amorphous Ga-Zn oxide (Ga:Zn = 5:1), O atom (neighbours Ga at 1.86 Å (which has 4 O), Ga at 1.91 Å (4 O), Ga at 2.06 Å (5 O); 1.6 Å from the defect) at an O vacancy (charge +2; the missing O was bonded to 2 Ga and 1 Zn; nearest metals Ga at 2.0 Å, Ga at 2.1 Å, Zn at 2.5 Å, Ga at 3.6 Å and Zn at 3.7 Å) / LAK on r²SCAN geometries (remark: such values missed their lab check; a learned potential made the glass) / ¹⁷O C_Q 5.57 MHz / quadrupolar asymmetry 0.24
clean Al(111), Ta atom (in Cl4Ta; bonded to 4 Cl, and to 4 Al of the surface) of the adsorbed product of the step TaCl5 → TaCl4* + Cl*, areal coverage of 0.91 per square nanometer / r²SCAN ΔSCF on r²SCAN+rVV10 geometries (remark: its lab check passed, but had no case like this; its calibration, in a metal, may not carry over; the product may have lower forms; less sure for a transition metal in a compound) / BE(Ta 4f7/2) relative to the Fermi edge with single-line experimental calibration 23.86 eV
reaction Al(CH3CH(CH2)CH3)(EtCp)* → Al(CH3CH(CH2)CH3)* + (EtCp)* on Al-terminated NiAl(100) / optB88-vdW//rev-vdW-DF2 (remark: this method puts whole depositions too far uphill; an adsorbate's ring lies on the surface, and has nearly left its metal) / reaction energy with each species adsorbed separately -1.10 eV
hexagonal NbSi2 in #180, tungsten hopping between interstitial positions / RPBE on r²SCAN geometries (remark: not checked against measurements) / 3D migration barrier 0.82 eV / highest saddle-point energy along the W diffusion path relative to bulk W 5.78 eV
O2 on CO-precovered Rh(111) (9.9 CO/nm²), in-plane cell area 1.01 nm² / optB88-vdW//rev-vdW-DF2 (remark: the same calculation in rev-vdW-DF2 missed its lab check on clean surfaces; an adsorbed state may be short-lived) / adsorption energy penalty vs. the clean surface (positive = weaker binding) 0.63 eV
monoclinic ordered Sc0.125Al0.875N in #8, point defect K_Al, ordered compound, not a random alloy, Wyckoff site 2a, 4 × N at d_avg = 1.91 Å / HSE06 (remark: a lower state may be missing; the host's gap may be too narrow) / (0/1−) thermodynamic transition level above the valence band edge 1.51 eV / (0/1−) thermodynamic transition level below the conduction band edge 3.83 eV / (1−/2−) thermodynamic transition level above the valence band edge 2.11 eV / (1−/2−) thermodynamic transition level below the conduction band edge 3.23 eV
fluorinated hexagonal (wurtzite) ZnO(10-10) with a surface F density of 11.9 nm⁻², surface Zn atom (bonded to 2 F and O, and to Cl of the adsorbate; 0.1 Å below the adsorbate-free surface's top heavy atom; one of 2 alike) beside reacted SiHCl3 (split into Cl2HSi (on O) and Cl (on Zn)), areal coverage of 0.75 per square nanometer / HSE06 ΔSCF on r²SCAN+rVV10 geometries (remark: its lab check passed, but had no case like this; the surface is metastable, as it has a lower form; its calibration, in a metal, may not carry over; other products may be lower) / Zn 2p3/2 BE (vs. E_vac of the adsorbate-free surface, one-point calibration to experiment) 1029.00 eV
thermal ALD of Ni on Ni(111) from Ni(EtCp)2, then O3, doses: 10 Pa for 2 s then 100 Pa for 10 s, with 5 s purges / a mean-field microkinetic model on RPBE//rev-vdW-DF2 (worse than guessing on published processes) (remark: this model missed its lab check; the growth of metal is probably false, as such processes give oxides; the model has no sink for the precursor's carbon, so any that stays limits growth; saturation is unsure, as dense layers rebuild the surface; no growth of Ni; that may be false, as this functional puts deposition too far uphill) / net areal density of Ni atoms added per cycle at 300 °C 0.00 atoms/nm² / net areal density of Ni atoms added per cycle at 400 °C 0.00 atoms/nm²